Relaxed structures from a DFT study of these cases:
- the reaction Ag* + Cl* + C2H6(g) → Ag(C2H5)* + HCl(g) at a top Ag atom (originally bonded to 4 Cl) on AgCl(100)
- the reaction Ag(C2H5)* → Ag vacancy + Ag(C2H5)(g) at a top Ag atom (originally bonded to 4 Cl) on AgCl(100)
- the reaction Ag* + Cl* → Ag vacancy + AgCl(g) at a top Ag atom (originally bonded to 4 Cl) on AgCl(100)
- the reaction Ag* + Cl* + C2H6(g) → Ag vacancy + Ag(C2H5)(g) + HCl(g) at a top Ag atom (originally bonded to 4 Cl) on AgCl(100)
- the etch reaction AgCl(s) + C2H6(g) → Ag(C2H5)(g) + HCl(g) of bulk AgCl (Fm-3m)
- a top Ag atom (originally bonded to 4 Cl) carrying 1 C2H5 (the surface has 1 Cl fewer) on AgCl(100)

They can include metastable forms and reference structures, such as a clean host or a free molecule. Learned potentials proposed many of the starting structures, and made any amorphous part.

A slab (48 Ag, 2 C, 47 Cl and 5 H atoms), relaxed in r2SCAN+rVV10 with the first 24 atoms held:
102
Lattice="14.0213 0 0 5.3928 12.9428 0 0 0 27.5" pbc="T T F"
Cl 13.381 0.359 6.003
Cl 8.549 1.81 6.003
Cl 2.591 2.523 6
Cl 11.781 3.973 6.004
Cl 5.829 4.673 6.002
Cl 15.015 6.129 6.002
Cl 9.067 6.83 6.003
Cl 4.235 8.28 6.004
Cl 12.298 8.995 6
Cl 7.466 10.445 6.003
Cl 15.536 11.145 6.001
Cl 10.701 12.6 6.002
Ag 2.151 0.053 6.426
Ag 11.001 1.276 6.421
Ag 5.385 2.205 6.422
Ag 14.23 3.431 6.425
Ag 8.618 4.361 6.425
Ag 3.445 5.585 6.424
Ag 11.858 6.525 6.427
Ag 6.687 7.746 6.421
Ag 15.091 8.678 6.423
Ag 9.914 9.901 6.424
Ag 18.325 10.831 6.424
Ag 13.153 12.059 6.423
Ag 3.246 2.126 8.648
Ag 4.315 7.565 8.633
Ag 14.037 0.049 8.725
Ag 8.628 1.049 8.678
Ag 11.813 3.208 8.704
Ag 6.502 4.299 8.665
Ag 9.733 6.429 8.687
Ag 12.941 8.62 8.656
Ag 7.521 9.688 8.699
Ag 16.176 10.785 8.723
Ag 10.753 11.842 8.661
Ag 15.101 5.384 8.758
Cl 11.29 0.495 9.017
Cl 5.98 1.655 9.01
Cl 14.506 2.719 9.018
Cl 3.752 4.812 8.969
Cl 12.467 5.945 9.03
Cl 6.96 6.953 9.019
Cl 15.666 8.097 8.985
Cl 10.182 9.095 8.974
Cl 4.887 10.313 9.008
Cl 13.43 11.282 9.005
Cl 8.098 12.422 9.011
Cl 9.165 3.8 9.053
Cl 3.308 2.213 11.433
Cl 4.224 7.552 11.405
Cl 10.679 11.772 11.429
Cl 8.584 1.043 11.471
Cl 11.769 3.167 11.513
Cl 9.77 6.489 11.496
Cl 12.985 8.682 11.479
Cl 7.478 9.713 11.507
Cl 0.059 0.13 11.554
Cl 6.483 4.343 11.601
Cl 16.219 10.759 11.553
Ag 3.77 4.88 11.671
Cl 15.117 5.384 11.665
Ag 11.276 0.455 11.849
Ag 5.965 1.566 11.796
Ag 14.607 2.73 11.819
Ag 12.441 5.855 11.79
Ag 7.034 7.029 11.769
Ag 15.613 8.049 11.754
Ag 10.247 9.11 11.75
Ag 4.873 10.264 11.792
Ag 13.413 11.342 11.814
Ag 8.107 12.447 11.849
Ag 9.208 3.744 11.938
Ag 4.919 7.014 13.941
Ag 13.404 7.758 13.904
Ag 5.58 4.298 13.951
Ag 8.567 9.773 14.037
Ag 3.29 1.527 14.088
Ag 12.776 3.069 14.06
Ag 9.537 5.767 14.146
Ag 15.821 9.737 14.108
Ag 11.198 11.368 14.145
Ag 19.028 12.099 14.061
Ag 9.018 1.051 14.197
Ag 2.961 5.069 14.33
Cl 5.715 0.919 14.395
Cl 7.518 7.37 14.424
Cl 4.395 9.592 14.432
Cl 11.712 0.793 14.523
Cl 8.286 3.476 14.491
Cl 12.046 5.491 14.479
Cl 11 8.921 14.506
Cl 13.988 11.456 14.454
Cl 7.568 12.048 14.53
Cl 1.314 3.034 14.562
Cl 15.674 7.233 14.885
C 4.838 4.304 15.992
H 5.16 3.26 16.074
H 3.789 4.326 16.302
H 6.722 5.275 16.51
C 5.679 5.253 16.824
H 5.301 6.276 16.792
H 5.657 4.925 17.87

A slab (48 Ag, 2 C, 47 Cl and 5 H atoms), relaxed in r2SCAN+rVV10 with the first 24 atoms held:
102
Lattice="14.0213 0 0 5.3928 12.9428 0 0 0 27.5" pbc="T T F"
Cl 13.381 0.359 6.003
Cl 8.549 1.81 6.003
Cl 2.591 2.523 6
Cl 11.781 3.973 6.004
Cl 5.829 4.673 6.002
Cl 15.015 6.129 6.002
Cl 9.067 6.83 6.003
Cl 4.235 8.28 6.004
Cl 12.298 8.995 6
Cl 7.466 10.445 6.003
Cl 15.536 11.145 6.001
Cl 10.701 12.6 6.002
Ag 2.151 0.053 6.426
Ag 11.001 1.276 6.421
Ag 5.385 2.205 6.422
Ag 14.23 3.431 6.425
Ag 8.618 4.361 6.425
Ag 3.445 5.585 6.424
Ag 11.858 6.525 6.427
Ag 6.687 7.746 6.421
Ag 15.091 8.678 6.423
Ag 9.914 9.901 6.424
Ag 18.325 10.831 6.424
Ag 13.153 12.059 6.423
Ag 3.239 2.11 8.634
Ag 6.485 4.268 8.628
Ag 8.581 1.055 8.682
Ag 11.815 3.219 8.717
Ag 9.735 6.471 8.704
Ag 4.309 7.524 8.671
Ag 12.959 8.6 8.683
Ag 7.528 9.669 8.651
Ag 16.153 10.768 8.677
Ag 10.707 11.835 8.692
Ag 19.367 12.923 8.71
Ag 15.056 5.363 8.755
Cl 11.237 0.515 9.018
Cl 5.937 1.604 9.009
Cl 14.47 2.655 8.978
Cl 9.199 3.802 9.012
Cl 3.676 4.812 8.982
Cl 12.465 5.943 9.042
Cl 6.946 6.955 8.99
Cl 10.206 9.135 9.006
Cl 4.847 10.254 9.01
Cl 13.401 11.269 8.979
Cl 8.043 12.42 9.027
Cl 15.695 8.062 9.054
Cl 3.281 2.205 11.432
Cl 6.512 4.31 11.387
Cl 7.454 9.637 11.414
Cl 13.999 0.1 11.548
Cl 8.484 0.969 11.493
Cl 9.831 6.537 11.501
Cl 4.295 7.488 11.548
Cl 13.015 8.686 11.5
Cl 16.223 10.819 11.475
Cl 10.604 11.844 11.493
Cl 11.669 3.21 11.561
Ag 14.552 2.623 11.73
Ag 3.772 4.83 11.68
Cl 15.003 5.201 11.683
Ag 7.092 6.917 11.758
Ag 15.664 8.043 11.832
Ag 4.876 10.231 11.779
Ag 13.46 11.267 11.769
Ag 11.222 0.497 11.861
Ag 5.925 1.606 11.896
Ag 9.103 3.718 11.861
Ag 12.451 5.936 11.917
Ag 10.232 9.143 11.855
Ag 8.007 12.302 11.865
Ag 2.42 1.498 13.829
Ag 12.847 3.311 13.925
Ag 5.279 3.887 13.885
Ag 4.771 6.577 13.922
Ag 11.697 12.203 13.926
Ag 8.25 9.755 14.033
Ag 2.495 5.185 14.147
Ag 9.29 5.616 14.062
Ag 12.696 8.007 14.137
Ag 16.181 10.086 14.13
Ag 18.549 12.031 14.067
Ag 8.922 1.052 14.235
Cl 8.037 3.387 14.447
Cl 7.42 7.338 14.386
Cl 15.227 7.585 14.439
Cl 4.586 9.497 14.409
Cl 11.627 1.027 14.511
Cl 5.021 1.391 14.529
Cl 10.816 9.723 14.477
Cl 7.192 12.039 14.509
Cl 11.759 5.606 14.597
Cl 14.106 11.479 14.573
Cl 15.111 3.279 15.039
C 4.694 5.583 15.896
H 5.729 5.255 16.019
H 4.036 4.756 16.162
H 3.385 7.205 16.563
H 5.1 7.625 16.554
C 4.39 6.818 16.731
H 4.464 6.54 17.79

A slab (48 Ag, 2 C, 47 Cl and 5 H atoms), relaxed in r2SCAN+rVV10 with the first 24 atoms held:
102
Lattice="14.0213 0 0 5.3928 12.9428 0 0 0 27.5" pbc="T T F"
Cl 13.381 0.359 6.003
Cl 8.549 1.81 6.003
Cl 2.591 2.523 6
Cl 11.781 3.973 6.004
Cl 5.829 4.673 6.002
Cl 15.015 6.129 6.002
Cl 9.067 6.83 6.003
Cl 4.235 8.28 6.004
Cl 12.298 8.995 6
Cl 7.466 10.445 6.003
Cl 15.536 11.145 6.001
Cl 10.701 12.6 6.002
Ag 2.151 0.053 6.426
Ag 11.001 1.276 6.421
Ag 5.385 2.205 6.422
Ag 14.23 3.431 6.425
Ag 8.618 4.361 6.425
Ag 3.445 5.585 6.424
Ag 11.858 6.525 6.427
Ag 6.687 7.746 6.421
Ag 15.091 8.678 6.423
Ag 9.914 9.901 6.424
Ag 18.325 10.831 6.424
Ag 13.153 12.059 6.423
Ag 4.31 7.577 8.616
Ag 0.038 0.064 8.679
Ag 8.637 1.039 8.673
Ag 3.238 2.128 8.657
Ag 11.814 3.222 8.667
Ag 6.496 4.292 8.706
Ag 9.729 6.436 8.699
Ag 12.945 8.617 8.679
Ag 7.521 9.663 8.699
Ag 16.19 10.791 8.692
Ag 10.773 11.819 8.682
Ag 15.104 5.411 8.765
Cl 11.3 0.521 9.005
Cl 5.978 1.659 9.001
Cl 14.54 2.744 9.008
Cl 3.791 4.81 8.976
Cl 12.447 5.952 9.032
Cl 6.956 6.92 9.032
Cl 15.665 8.104 9.009
Cl 10.171 9.102 8.998
Cl 4.906 10.317 8.989
Cl 13.421 11.281 8.992
Cl 8.145 12.407 8.994
Cl 9.124 3.802 9.075
Cl 3.261 2.205 11.445
Cl 11.824 3.238 11.432
Cl 4.278 7.624 11.371
Cl 0.05 0.087 11.46
Cl 8.596 1.014 11.455
Cl 9.694 6.482 11.513
Cl 12.979 8.663 11.483
Cl 7.476 9.709 11.51
Cl 16.198 10.839 11.483
Cl 10.712 11.776 11.497
Ag 3.775 4.922 11.632
Cl 15.148 5.403 11.641
Ag 5.945 1.515 11.716
Ag 14.488 2.742 11.821
Ag 12.451 5.951 11.812
Ag 6.976 7 11.798
Ag 10.21 9.094 11.812
Ag 4.848 10.35 11.811
Ag 13.429 11.314 11.816
Ag 8.091 12.454 11.79
Ag 11.293 0.583 11.861
Ag 9.167 3.757 11.893
Cl 6.455 4.248 11.907
Ag 15.64 8.155 11.864
Ag 4.655 6.917 13.892
Ag 9.137 0.592 14.133
Ag 3.198 1.668 14.096
Ag 12.245 2.856 14.126
Ag 5.135 4.221 14.075
Ag 13.097 7.999 14.131
Ag 8.176 9.32 14.08
Ag 16.414 10.17 14.122
Ag 5.646 12.173 14.071
Ag 2.506 5.068 14.15
Ag 9.631 5.744 14.168
Ag 11.346 11.772 14.153
Cl 5.733 1.376 14.423
Cl 12.141 5.499 14.441
Cl 4.829 9.513 14.445
Cl 12.006 0.26 14.47
Cl 15.029 2.91 14.469
Cl 9.432 3.041 14.462
Cl 7.423 6.917 14.527
Cl 10.847 9.272 14.481
Cl 14.041 11.124 14.52
Cl 8.103 11.92 14.511
Cl 15.589 7.542 14.552
C 4.388 4.807 16.046
H 5.432 5.024 16.301
H 3.829 5.72 16.258
H 4.391 2.7 16.617
H 2.785 3.436 16.613
C 3.84 3.62 16.82
H 3.931 3.823 17.894

A slab (48 Ag, 2 C, 47 Cl and 5 H atoms), relaxed in r2SCAN+rVV10 with the first 24 atoms held:
102
Lattice="14.0213 0 0 5.3928 12.9428 0 0 0 27.5" pbc="T T F"
Cl 13.381 0.359 6.003
Cl 8.549 1.81 6.003
Cl 2.591 2.523 6
Cl 11.781 3.973 6.004
Cl 5.829 4.673 6.002
Cl 15.015 6.129 6.002
Cl 9.067 6.83 6.003
Cl 4.235 8.28 6.004
Cl 12.298 8.995 6
Cl 7.466 10.445 6.003
Cl 15.536 11.145 6.001
Cl 10.701 12.6 6.002
Ag 2.151 0.053 6.426
Ag 11.001 1.276 6.421
Ag 5.385 2.205 6.422
Ag 14.23 3.431 6.425
Ag 8.618 4.361 6.425
Ag 3.445 5.585 6.424
Ag 11.858 6.525 6.427
Ag 6.687 7.746 6.421
Ag 15.091 8.678 6.423
Ag 9.914 9.901 6.424
Ag 18.325 10.831 6.424
Ag 13.153 12.059 6.423
Ag 4.306 7.577 8.636
Ag 0.031 0.059 8.679
Ag 8.628 1.038 8.673
Ag 3.227 2.121 8.652
Ag 11.814 3.221 8.674
Ag 6.5 4.286 8.693
Ag 15.097 5.399 8.748
Ag 9.723 6.434 8.696
Ag 12.946 8.615 8.677
Ag 7.519 9.66 8.694
Ag 16.189 10.788 8.688
Ag 10.774 11.816 8.681
Cl 11.29 0.521 9.003
Cl 5.97 1.657 9.007
Cl 14.532 2.735 9.01
Cl 3.795 4.805 8.963
Cl 12.441 5.952 9.028
Cl 6.945 6.917 9.033
Cl 15.672 8.097 9.009
Cl 10.169 9.099 8.997
Cl 4.901 10.308 8.994
Cl 13.425 11.276 8.993
Cl 8.142 12.4 8.995
Cl 9.124 3.8 9.081
Cl 3.246 2.196 11.438
Cl 11.832 3.232 11.444
Cl 4.272 7.609 11.416
Cl 0.037 0.085 11.456
Cl 8.588 1.019 11.458
Cl 9.701 6.479 11.511
Cl 12.981 8.663 11.481
Cl 7.471 9.706 11.504
Cl 16.2 10.835 11.482
Cl 10.719 11.768 11.491
Ag 3.768 4.913 11.603
Cl 15.127 5.394 11.612
Ag 5.928 1.514 11.725
Ag 12.444 5.95 11.811
Ag 6.973 7.006 11.79
Ag 10.204 9.093 11.81
Ag 4.851 10.343 11.814
Ag 13.429 11.317 11.824
Ag 8.092 12.451 11.775
Ag 11.281 0.574 11.852
Ag 14.485 2.728 11.867
Ag 9.174 3.751 11.897
Cl 6.448 4.254 11.9
Ag 15.635 8.149 11.854
Ag 4.669 6.945 13.976
Ag 9.132 0.605 14.134
Ag 3.326 1.78 14.121
Ag 12.266 2.879 14.142
Ag 5.169 4.266 14.055
Ag 2.506 5.083 14.097
Ag 13.13 7.972 14.106
Ag 8.186 9.396 14.088
Ag 16.415 10.166 14.118
Ag 5.63 12.194 14.067
Ag 9.636 5.735 14.158
Ag 11.335 11.711 14.163
Cl 5.803 1.3 14.435
Cl 12.001 0.317 14.473
Cl 15.107 2.904 14.504
Cl 9.381 3.065 14.474
Cl 12.156 5.483 14.454
Cl 7.453 6.98 14.496
Cl 10.862 9.224 14.482
Cl 4.825 9.548 14.473
Cl 14.063 11.122 14.519
Cl 8.1 11.975 14.481
Cl 15.623 7.519 14.553
C 4.44 4.598 16.056
H 3.725 3.799 16.259
H 3.983 5.549 16.332
H 6.257 3.45 16.492
H 6.474 5.203 16.571
C 5.773 4.39 16.763
H 5.595 4.357 17.845

A molecule (1 Ag, 2 C and 5 H atoms), relaxed in r2SCAN+rVV10:
8
pbc="F F F"
Ag -1.135 -2.082 -0.006
C -0.305 -0.255 0.586
C 0.413 0.482 -0.527
H 0.359 -0.516 1.41
H -1.152 0.308 0.98
H 1.246 -0.094 -0.932
H 0.826 1.429 -0.155
H -0.252 0.726 -1.356
